Calculated properties

| crystal | symmetry | system | theory | remark | result |
|---|---|---|---|---|---|
| α-cristobalite SiO2(101) surface with 4.9 single silanol groups per nm² | - | band of the symmetric C-H stretch of CH3 bonded to N (6 modes per cell) at the reacting site after the step Zn-O-H* + Hf(NMe2)4 → Zn-O-Hf(NMe2)3* + HNMe2 (earlier: ZnMe2 binds at O-H and loses Me as CH4, then H2O replaces the grafted group's Me with OH, releasing CH4), lateral cell size 1.6 nm² | rev-vdW-DF2 | such values missed their lab check in r2SCAN+rVV10; the product may have lower forms | harmonic wavenumber (intensity-weighted mean) 2866 cm-1 |
| periclase (magnesium oxide) | - | vacancy-B pair (VO–BMg), charge +2, Cs symmetry, local vibrational mode: the 3rd highest of 4, mostly of atoms other than the defect's B | HSE06 at r2SCAN's lattice | its lab check passed, but had no case like this | harmonic wavenumber 874 cm-1 |
| wurtzite zinc oxide | - | S-Na pair (SO–NaZn), charge +3, C1 but nearly Cs symmetry, local vibrational mode: the highest of 6 found about its light atoms | r2SCAN | its lab check passed, but had no case like this; further local modes may be missing | harmonic wavenumber 773 cm-1; harmonic wavenumber (³⁴S in place of ³²S at the defect's S) 766 cm-1 |
| quartz-type germania | - | H-vacancy pair (H(i)–V(Ge)), charge -3, C1 symmetry, local vibrational mode: the 3rd highest of 3, mostly of atoms other than the defect's H, in a phonon gap | HSE06 at r2SCAN's lattice | its lab check passed, but had no case like this | harmonic wavenumber (72-site cell, one k-point) 817 cm-1 |
| Ge(100)-2×1 saturated with one SH and one H per dimer (SH groups aligned on one side of the row) | - | band of the Hf-N stretch of N bonded to two C and Hf (mixed with the rock of CH3 bonded to N; symmetric N-C stretch of CH3 bonded to N; 2 modes per cell) at the reacting site after the step S-H* + Hf(NMe2)4 → S-Hf(NMe2)3* + HNMe2, lateral cell size 1.3 nm² | r2SCAN+rVV10 | the product may have lower forms | harmonic wavenumber (intensity-weighted mean) 544 cm-1; harmonic wavenumber with D in place of H 483 cm-1 |
| bare ruthenium (0001) substrate | - | band of the symmetric C-H stretch of CH2 bonded to C and Ru (one mode per cell) at the reacting site after the step Pt(MeCp)Me3 → C9H15Pt* + H* (Pt(MeCp)Me3 dissociates at a C-H bond of the ring's methyl), lateral cell size 1.0 nm² | r2SCAN+rVV10 | such values missed their lab check in r2SCAN+rVV10; the product may have lower forms | harmonic wavenumber 3042 cm-1; anharmonic wavenumber (Morse estimate) 2909 cm-1; harmonic wavenumber with D in place of H 2208 cm-1 |
| bare (0001) surface of hexagonal La2O3 | - | band of the La-O stretch of O bonded to La and Mo (mixed with the Mo-O stretch of O bonded to three La and Mo; the higher in wavenumber of 2 such; one mode per cell) at the reacting site after the step MoO2Cl2 → MoO2Cl* + Cl*, lateral cell size 1.2 nm² | rev-vdW-DF2 | such values missed their lab check in r2SCAN+rVV10; the product may have lower forms | harmonic wavenumber 450 cm-1 |
| GaAs(110), with one OH on each top Ga and one H on each top As | - | band of the torsion of OH bonded to Ga (the 2nd highest in wavenumber of 3 such; one mode per cell) at the reacting site after the step O-H* + MoO2Cl2 → O-MoO2Cl* + HCl, 1.4 nm² cell | PBEsol | the product may have lower forms | harmonic wavenumber 515 cm-1 |
| bare molybdenum (110) substrate | - | band of the Si-Cl stretch of Cl bonded to Mo and Si (mixed with the Mo-Si stretch of Si bonded to three Cl and Mo; one mode per cell) at the reacting site after the step SiCl4 → SiCl3* + Cl*, lateral cell size 1.1 nm² | PBEsol | such values missed their lab check in r2SCAN+rVV10; the product may have lower forms | harmonic wavenumber 380 cm-1 |
| copper(I) oxide | Pn-3m | H-Zn pair (H(i)–Zn(Cu)), charge 0, C1 but nearly Cs symmetry, local vibrational mode: the 2nd highest of 3 | r2SCAN | the structure may be metastable in r2SCAN | harmonic wavenumber 773 cm-1 |
| bare Rh(111) | - | band of the Mo-O stretch of O bonded to Mo and Rh (one mode per cell) at the reacting site after the step MoO2Cl* → MoO2* + Cl* (earlier: MoO2Cl2 dissociates at its bond to Cl), 1.0 nm² cell | rev-vdW-DF2 | such values missed their lab check in r2SCAN+rVV10; the product may have lower forms | harmonic wavenumber 756 cm-1 |
| AlN(10-10) fully covered with Al–NH2 and N–H groups (one adsorbate per top-layer Al or N) | - | loss peak (mostly the scissor of NH2 bonded to Al) in the infrared difference spectrum (after less before, reacting groups only, field normal to the surface, 20 cm-1 line width) of the step N-H* + N-Hf(NH2)3* → (N)2Hf(NH2)2* + NH3 (earlier: HfCl4 binds at N-H and loses Cl as HCl, then NH3 replaces the grafted group's Cl with NH2, releasing HCl (three times)), lateral cell size 0.9 nm² | r2SCAN+rVV10 | the product may have lower forms | harmonic wavenumber 1588 cm-1 |
| bare aluminum (111) substrate | - | band of the antisymmetric C-H stretch of CH3 bonded to N (2 modes per cell) at the reacting site after the step SiMe3(NMe2) → SiMe3* + NMe2*, lateral cell size 1.1 nm² | r2SCAN+rVV10 | such values missed their lab check in r2SCAN+rVV10; the product may have lower forms | harmonic wavenumber (intensity-weighted mean) 3035 cm-1; anharmonic wavenumber (Morse estimate) 2900 cm-1; harmonic wavenumber with D in place of H 2246 cm-1 |
| amorphous InGaZnO4 with 6.9 OH/nm² | - | band of the O-H stretch of OH bonded to Ga (one mode per cell) at the reacting site before the step O-H* + AlMe3 → O-AlMe2* + CH4, lateral cell size 1.2 nm² | PBEsol | such values missed their lab check in r2SCAN+rVV10; one small patch, and a learned potential made the glass | harmonic wavenumber 3717 cm-1 |
| zinc-blende ZnS(110), with one H2S for each top Zn, a third of them split into SH and H | - | band of the S-H stretch of SH bonded to Hf and Zn (2 modes per cell) at the reacting site after the step S-H* + HfCl4 → S-HfCl3* + HCl, 1.2 nm² cell | rev-vdW-DF2 | the product may have lower forms | harmonic wavenumber (intensity-weighted mean) 2569 cm-1 |
| (0001) surface of β-Si3N4 bearing 6.0 OH and 6.0 NH per square nanometer | - | band of the Si-O stretch of OH bonded to Si (2 modes per cell) at the reacting site before the step O-H* + SiMe3(NMe2) → O-SiMe3* + HNMe2, lateral cell size 1.5 nm² | rev-vdW-DF2 | such values missed their lab check in r2SCAN+rVV10 | harmonic wavenumber (intensity-weighted mean) 891 cm-1 |